tetragonal CsAgO (space group I4/mmm, No. 139) was studied in r2SCAN, where its bulk modulus K equals 25 GPa.

Within PET-OMat-S (machine-learned potential), orthorhombic PbSi2Ge3 (space group C222_1, No. 20) is found to have a bulk modulus K of 56 GPa.

Within PET-OMat-S (machine-learned potential), tetragonal MoCr8 (space group I4/mmm, No. 139) is found to have a bulk modulus K of 207 GPa.

trigonal GaAl5P4As2 (space group P3m1, No. 156) was studied in PBEsol, where its bulk modulus K equals 82 GPa.

tetragonal Cs2ZnSnTe4 (space group I-42m, No. 121) was studied in PBEsol, where its bulk modulus K equals 18 GPa.

Within MACE-MPA-0 (machine-learned potential), monoclinic Ca3Y3P3Te2S (space group Cm, No. 8) is found to have a bulk modulus K of 54 GPa.

Sc6As5Se (space group C2/m) was studied in PET-MAD-S 1.6 (machine-learned potential), where its bulk modulus K equals 85 GPa.

Within PET-OMAD-S (machine-learned potential), Ag2Te3 (space group Immm) is found to have a bulk modulus K of 52 GPa.

monoclinic La2YCu3O6 (space group C2/m, No. 12) was studied in SevenNet-0 (machine-learned potential), where its bulk modulus K equals 102 GPa.

Within HSE06, trigonal AlSiO3 (space group P-31m, No. 162) is found to have a bulk modulus K of 168 GPa.

Within optPBE-vdW, rhombohedral CuScO2 is found to have a bulk modulus K of 135 GPa.

monoclinic TaPt2Se3Te3 (space group Cm, No. 8) was studied in MACE-MPA-0 (machine-learned potential), where its bulk modulus K equals 30 GPa.

orthorhombic CoCuAgAl2 (space group Cmcm, No. 63) was studied in EAM (force field), where its bulk modulus K equals 117 GPa.

orthorhombic Pd6AgAlGa (space group Fmm2, No. 42) was studied in r2SCAN, where its bulk modulus K equals 162 GPa.

Within r2SCAN, Ti5Re2Mo (space group Pmm2) is found to have a bulk modulus K of 171 GPa.

Within LDA, triclinic Pb8SeSTe6 (space group P-1, No. 2) is found to have a bulk modulus K of 51 GPa.